Computed values

formula, symmetry, method, result
Ti3NbFe4, "P4/mmm, tetragonal", r2SCAN, unscreened plasma frequency 5.00 eV; rms band velocity at the Fermi level 4.43 ×10⁵ m/s; ρλ 9.29 ×10⁻¹⁶ Ω m²; lowest Drude plasma frequency 4.74 eV; ħω_p (max) 5.13 eV; ρλ product along the best axis 8.77 ×10⁻¹⁶ Ω m²
LaNiPdAl, "R3m, rhombohedral", r2SCAN, unscreened plasma frequency 4.79 eV; rms band velocity at the Fermi level 5.44 ×10⁵ m/s; ρλ 13.0 ×10⁻¹⁶ Ω m²; lowest Drude plasma frequency 3.53 eV; ħω_p (max) 5.31 eV; ρλ product along the best axis 11.1 ×10⁻¹⁶ Ω m²
LaRhSe, P3m1, r2SCAN, unscreened plasma frequency 1.58 eV; rms band velocity at the Fermi level 4.73 ×10⁵ m/s; ρλ 97.9 ×10⁻¹⁶ Ω m²; lowest Drude plasma frequency 1.11 eV; ħω_p (max) 1.76 eV; ρλ product along the best axis 79.7 ×10⁻¹⁶ Ω m²
InGa2Te4, "I-42m, tetragonal", r2SCAN+rVV10, unscreened plasma frequency 2.97 eV; rms band velocity at the Fermi level 5.60 ×10⁵ m/s; ρλ 33.2 ×10⁻¹⁶ Ω m²; lowest Drude plasma frequency 1.63 eV; ħω_p (max) 3.46 eV; ρλ product along the best axis 25.5 ×10⁻¹⁶ Ω m²
TiMoC2, R3m, r2SCAN, unscreened plasma frequency 1.29 eV; rms band velocity at the Fermi level 3.72 ×10⁵ m/s; ρλ 139 ×10⁻¹⁶ Ω m²; lowest Drude plasma frequency 0.72 eV; ħω_p (max) 1.49 eV; ρλ product along the best axis 115 ×10⁻¹⁶ Ω m²
SrIrIn3Ga, "Pmma, orthorhombic", r2SCAN, unscreened plasma frequency 3.80 eV; rms band velocity at the Fermi level 6.57 ×10⁵ m/s; ρλ 23.4 ×10⁻¹⁶ Ω m²; lowest Drude plasma frequency 3.10 eV; ħω_p (max) 4.14 eV; ρλ product along the best axis 19.7 ×10⁻¹⁶ Ω m²
Mg5Au2Ge, Pbam, r2SCAN, unscreened plasma frequency 4.92 eV; rms band velocity at the Fermi level 7.99 ×10⁵ m/s; ρλ 17.0 ×10⁻¹⁶ Ω m²; lowest Drude plasma frequency 4.30 eV; ħω_p (max) 5.27 eV; ρλ product along the best axis 15.0 ×10⁻¹⁶ Ω m²
Co3Ni, "Pm-3m, cubic", r2SCAN, unscreened plasma frequency 7.34 eV; rms band velocity at the Fermi level 5.35 ×10⁵ m/s; ρλ 6.65 ×10⁻¹⁶ Ω m²; current spin polarization 56 %
BaMg2Ga2, "I4/mmm, tetragonal", r2SCAN, unscreened plasma frequency 4.67 eV; rms band velocity at the Fermi level 7.06 ×10⁵ m/s; ρλ 16.6 ×10⁻¹⁶ Ω m²; lowest Drude plasma frequency 4.17 eV; ħω_p (max) 5.53 eV; ρλ product along the best axis 13.2 ×10⁻¹⁶ Ω m²
Sc3AgIn2, "P4/mmm, tetragonal", r2SCAN, unscreened plasma frequency 2.86 eV; rms band velocity at the Fermi level 3.69 ×10⁵ m/s; ρλ 24.7 ×10⁻¹⁶ Ω m²; lowest Drude plasma frequency 2.07 eV; ħω_p (max) 3.18 eV; ρλ product along the best axis 20.5 ×10⁻¹⁶ Ω m²
BaSr2CaZn, "P4/mmm, tetragonal", r2SCAN, unscreened plasma frequency 2.07 eV; rms band velocity at the Fermi level 3.50 ×10⁵ m/s; ρλ 43.4 ×10⁻¹⁶ Ω m²; lowest Drude plasma frequency 2.01 eV; ħω_p (max) 2.11 eV; ρλ product along the best axis 41.5 ×10⁻¹⁶ Ω m²
MgNiAs, "P4/nmm, tetragonal", r2SCAN, unscreened plasma frequency 4.01 eV; rms band velocity at the Fermi level 4.33 ×10⁵ m/s; ρλ 13.8 ×10⁻¹⁶ Ω m²; lowest Drude plasma frequency 3.55 eV; ħω_p (max) 4.22 eV; ρλ product along the best axis 12.5 ×10⁻¹⁶ Ω m²
La4Ge2Sb, "I-42d, tetragonal", r2SCAN, unscreened plasma frequency 1.58 eV; rms band velocity at the Fermi level 1.81 ×10⁵ m/s; ρλ 39.7 ×10⁻¹⁶ Ω m²; lowest Drude plasma frequency 1.30 eV; ħω_p (max) 2.02 eV; ρλ product along the best axis 26.1 ×10⁻¹⁶ Ω m²
La2MgRh4As3, P-4m2, r2SCAN, unscreened plasma frequency 2.90 eV; rms band velocity at the Fermi level 3.76 ×10⁵ m/s; ρλ 23.6 ×10⁻¹⁶ Ω m²; lowest Drude plasma frequency 2.42 eV; ħω_p (max) 3.12 eV; ρλ product along the best axis 20.9 ×10⁻¹⁶ Ω m²
Ag2TaBr8, P2/m, r2SCAN+rVV10, unscreened plasma frequency 1.69 eV; rms band velocity at the Fermi level 4.83 ×10⁵ m/s; ρλ 83.6 ×10⁻¹⁶ Ω m²; lowest Drude plasma frequency 0.35 eV; ħω_p (max) 2.86 eV; ρλ product along the best axis 29.2 ×10⁻¹⁶ Ω m²
NbCo3, "R-3m, rhombohedral", r2SCAN, unscreened plasma frequency 3.03 eV; rms band velocity at the Fermi level 2.48 ×10⁵ m/s; ρλ 17.1 ×10⁻¹⁶ Ω m²; lowest Drude plasma frequency 2.78 eV; ħω_p (max) 3.14 eV; ρλ product along the best axis 16.6 ×10⁻¹⁶ Ω m²
La4Ir, I41/amd, r2SCAN, unscreened plasma frequency 2.47 eV; rms band velocity at the Fermi level 2.97 ×10⁵ m/s; ρλ 25.8 ×10⁻¹⁶ Ω m²; lowest Drude plasma frequency 2.43 eV; ħω_p (max) 2.55 eV; ρλ product along the best axis 24.3 ×10⁻¹⁶ Ω m²
AgZn6Ga12, "R-3, rhombohedral", r2SCAN, unscreened plasma frequency 5.39 eV; rms band velocity at the Fermi level 8.30 ×10⁵ m/s; ρλ 15.0 ×10⁻¹⁶ Ω m²; lowest Drude plasma frequency 5.26 eV; ħω_p (max) 5.63 eV; ρλ product along the best axis 14.0 ×10⁻¹⁶ Ω m²
Sr3Rh2Au2Ge4, "Immm, orthorhombic", r2SCAN, unscreened plasma frequency 2.99 eV; rms band velocity at the Fermi level 4.52 ×10⁵ m/s; ρλ 26.5 ×10⁻¹⁶ Ω m²; lowest Drude plasma frequency 2.10 eV; ħω_p (max) 3.39 eV; ρλ product along the best axis 19.2 ×10⁻¹⁶ Ω m²
NbMnRuSi, "F-43m, cubic", r2SCAN, unscreened plasma frequency 1.10 eV; rms band velocity at the Fermi level 3.27 ×10⁵ m/s; ρλ 142 ×10⁻¹⁶ Ω m²
tetragonal MoB, -, r2SCAN, unscreened plasma frequency 5.56 eV; rms band velocity at the Fermi level 6.32 ×10⁵ m/s; ρλ 10.5 ×10⁻¹⁶ Ω m²; lowest Drude plasma frequency 4.78 eV; ħω_p (max) 5.92 eV; ρλ product along the best axis 9.19 ×10⁻¹⁶ Ω m²
Sr6RhPt, "Amm2, orthorhombic", r2SCAN+rVV10, unscreened plasma frequency 2.40 eV; rms band velocity at the Fermi level 3.62 ×10⁵ m/s; ρλ 32.5 ×10⁻¹⁶ Ω m²; lowest Drude plasma frequency 1.93 eV; ħω_p (max) 2.61 eV; ρλ product along the best axis 27.5 ×10⁻¹⁶ Ω m²
ε-Cu3Sb, -, r2SCAN, unscreened plasma frequency 4.81 eV; rms band velocity at the Fermi level 7.01 ×10⁵ m/s; ρλ 15.9 ×10⁻¹⁶ Ω m²; lowest Drude plasma frequency 4.35 eV; ħω_p (max) 5.06 eV; ρλ product along the best axis 14.6 ×10⁻¹⁶ Ω m²
LaRh3Bi, "Imma, orthorhombic", r2SCAN, unscreened plasma frequency 3.47 eV; rms band velocity at the Fermi level 4.75 ×10⁵ m/s; ρλ 20.4 ×10⁻¹⁶ Ω m²; lowest Drude plasma frequency 3.03 eV; ħω_p (max) 3.90 eV; ρλ product along the best axis 17.9 ×10⁻¹⁶ Ω m²